Within PBE0-D3(BJ)//ωB97X-D3(BJ), the gas-phase reaction e + AuBr → Br⁺ + Au + 2e (remark: not checked against measurements; includes a large, rough spin-orbit shift) is found to have a thermochemical threshold at 0 K of 14.35 eV.
the formation of the HfF₂(OH)⁺/OH⁻ ion pair in electron collisions with free HfF₂(OH)₂ molecules was studied in PBE0-D3(BJ)//ωB97X-D3(BJ) (remark: not checked against measurements), where its thermochemical threshold at 0 K equals 11.44 eV.
the reaction Zr(SiH₃)₄(g) + e⁻ → Zr(SiH₃)₃(g) + SiH₃⁺(g) + 2e⁻ was studied in B2GP-PLYP-D3(BJ)//ωB97X-D3(BJ) (remark: not checked against measurements), where its thermochemical threshold at 0 K equals 10.40 eV.
the gas-phase ion-pair formation e⁻ + NEt → H2CN⁺ (rearranged) + CH3⁻ + e⁻ (parent molecule: ethylnitrene) was studied in PBE0-D3(BJ)//ωB97X-D3(BJ) (remark: not checked against measurements), where its thermochemical threshold at 0 K equals 8.75 eV.
the gas-phase dissociative electron attachment e⁻ + NiHI → NiI + H⁻ was studied in B2GP-PLYP-D3(BJ)//ωB97X-D3(BJ) (remark: not checked against measurements), where its thermochemical threshold at 0 K equals 1.10 eV.
the gas-phase dissociative electron attachment e⁻ + PGMEA → CH3OCH2CH(CH3)OCO + CH3⁻ (parent molecule: 1-methoxy-2-propyl acetate) was studied in ωB97M-V//ωB97X-D3(BJ) (remark: not checked against measurements), where its thermochemical threshold at 0 K equals 3.99 eV.
dissociative electron capture by SiH(NH₂)₂ in the gas phase giving SiH(NH₂) + NH₂⁻ was studied in ωB97M-V//ωB97X-D3(BJ) (remark: not checked against measurements), where its thermochemical threshold at 0 K equals 1.99 eV.
the gas-phase dissociative electron attachment e⁻ + InH2Me → InHMe⁻ + H was studied in B2GP-PLYP-D3(BJ)//ωB97X-D3(BJ) (remark: not checked against measurements), where its thermochemical threshold at 0 K equals 1.69 eV.
the formation of the BCl⁺/NH₂⁻ ion pair in electron collisions with free BCl(NH₂) molecules was studied in ωB97M-V//ωB97X-D3(BJ) (remark: not checked against measurements), where its thermochemical threshold at 0 K equals 13.25 eV.
the gas-phase electron-impact dissociative ionization TiFCl₃ + e⁻ → Cl⁺ + TiFCl₂ + 2e⁻ was studied in CCSD(T)//ωB97X-D3(BJ) (remark: not checked against measurements; some of this molecule's thresholds have a large triples correction), where its thermochemical threshold at 0 K equals 16.87 eV.
Within B2GP-PLYP-D3(BJ)//ωB97X-D3(BJ), the gas-phase dissociative ionization e⁻ + HfCpBr → HfCp⁺ + Br + 2 e⁻ (remark: not checked against measurements; a ground state's spin is unsure) is found to have a thermochemical threshold at 0 K of 10.82 eV.
Within ωB97M-V//ωB97X-D3(BJ), the gas-phase dissociative ionization e⁻ + GaMe2(OH) → GaMe(OH) + CH3⁺ + 2 e⁻ (remark: not checked against measurements) is found to have a thermochemical threshold at 0 K of 12.91 eV.
Within B2GP-PLYP-D3(BJ)//ωB97X-D3(BJ), the formation of the GaCl⁺/NH₂⁻ ion pair in electron collisions with free GaCl(NH₂) molecules (remark: not checked against measurements) is found to have a thermochemical threshold at 0 K of 10.57 eV.
Cl atom elimination from RhHCl upon gas-phase electron capture to leave the RhH⁻ anion was studied in B2GP-PLYP-D3(BJ)//ωB97X-D3(BJ) (remark: not checked against measurements; spin-contaminated), where its thermochemical threshold at 0 K equals 2.54 eV.
the dissociative (e, 2e) ionisation of an isolated Ag(allyl) molecule into allyl⁺ and atomic silver was studied in ωB97M-V//ωB97X-D3(BJ) (remark: not checked against measurements), where its thermochemical threshold at 0 K equals 9.26 eV.
the reaction TiCl₃(OH)(g) + e⁻ → TiCl₃(g) + OH⁺(g) + 2e⁻ was studied in PBE0-D3(BJ)//ωB97X-D3(BJ) (remark: not checked against measurements), where its thermochemical threshold at 0 K equals 17.21 eV.
the gas-phase dissociative electron attachment e⁻ + MoCl(PMe3) → Mo(PMe3) + Cl⁻ was studied in B2GP-PLYP-D3(BJ)//ωB97X-D3(BJ) (remark: not checked against measurements; a ground state's spin is unsure), where its thermochemical threshold at 0 K equals 1.58 eV.
Within CCSD(T)//ωB97X-D3(BJ), Cl atom elimination from InCl₂(PH₃) upon gas-phase electron capture to leave the InCl(PH₃)⁻ anion (remark: not checked against measurements) is found to have a thermochemical threshold at 0 K of 1.66 eV.
the gas-phase dissociative ionization e⁻ + ZrMeF2 → ZrMeF + F⁺ + 2 e⁻ was studied in CCSD(T)//ωB97X-D3(BJ) (remark: not checked against measurements; a ground state's spin is unsure), where its thermochemical threshold at 0 K equals 24.35 eV.
Within CCSD(T)//ωB97X-D3(BJ), the gas-phase EI fragmentation pathway ReO(NH₂) + e⁻ → [ReO]⁺ + NH₂ + 2e⁻ (remark: not checked against measurements; some of this molecule's thresholds have a large triples correction; a ground state's spin is unsure) is found to have a thermochemical threshold at 0 K of 12.58 eV.
the gas-phase ion-pair formation e⁻ + GeCpCl3 → GeCpCl2⁺ + Cl⁻ + e⁻ was studied in r²SCAN-D4//ωB97X-D3(BJ) (remark: not checked against measurements), where its thermochemical threshold at 0 K equals 7.35 eV.
the gas-phase dissociative ionization e⁻ + TaCl4(OAc) → TaCl3(OAc) + Cl⁺ + 2 e⁻ was studied in B2GP-PLYP-D3(BJ)//ωB97X-D3(BJ) (remark: not checked against measurements), where its thermochemical threshold at 0 K equals 16.88 eV.
Within r²SCAN-D4//ωB97X-D3(BJ), dissociative electron capture by VO(OH)₂ in the gas phase giving VO(OH) + OH⁻ (remark: not checked against measurements) is found to have a thermochemical threshold at 0 K of 3.49 eV.
electron-impact ion-pair formation from gas-phase In(NH₂) giving In⁺ + NH₂⁻ was studied in B2GP-PLYP-D3(BJ)//ωB97X-D3(BJ) (remark: not checked against measurements), where its thermochemical threshold at 0 K equals 8.14 eV.
Within B2GP-PLYP-D3(BJ)//ωB97X-D3(BJ), the neutral H-loss channel leading to rearranged CF₃OCH₂⁻ in gas-phase DEA to CF₃OCH₃ (parent molecule: methyl trifluoromethyl ether) (remark: not checked against measurements) is found to have a thermochemical threshold at 0 K of 2.00 eV.
the gas-phase dissociative electron attachment e⁻ + Hf(MeCp)2Me(OMe) → Hf(MeCp)2(OMe) + CH3⁻ was studied in r²SCAN-D4//ωB97X-D3(BJ) (remark: not checked against measurements), where its thermochemical threshold at 0 K equals 2.70 eV.
Within ωB97M-V//ωB97X-D3(BJ), the SF + F⁻ channel of DEA to gaseous SF₂ (remark: not checked against measurements) is found to have a thermochemical threshold at 0 K of 0.55 eV.
the gas-phase dissociative electron attachment e⁻ + GaCl2(dmp) → GaCl2⁻ + dmp (dmp: 3-dimethylaminopropyl) was studied in B2GP-PLYP-D3(BJ)//ωB97X-D3(BJ) (remark: not checked against measurements), where its thermochemical threshold at 0 K equals 1.23 eV.
Within PBE0-D3(BJ)//ωB97X-D3(BJ), the gas-phase electron-impact dissociative ionization RuI₃ + e⁻ → I⁺ + RuI₂ + 2e⁻ (remark: not checked against measurements; includes a large, rough spin-orbit shift) is found to have a thermochemical threshold at 0 K of 12.04 eV.
Within B2GP-PLYP-D3(BJ)//ωB97X-D3(BJ), dissociative ionization of gas-phase WOCl₄(C₂H₄) by electron impact to give WCl₄(C₂H₄)⁺ + O + 2e⁻ (remark: not checked against measurements) is found to have a thermochemical threshold at 0 K of 13.96 eV.
Within ωB97M-V//ωB97X-D3(BJ), the gas-phase dissociative ionization e⁻ + Bi(vinyl) → Bi + C2H3⁺ + 2 e⁻ (remark: not checked against measurements) is found to have a thermochemical threshold at 0 K of 10.64 eV.
Within ωB97M-V//ωB97X-D3(BJ), the gas-phase dissociative electron attachment e⁻ + GeH3(NMe2) → GeH2(NMe2)⁻ + H (remark: not checked against measurements) is found to have a thermochemical threshold at 0 K of 1.78 eV.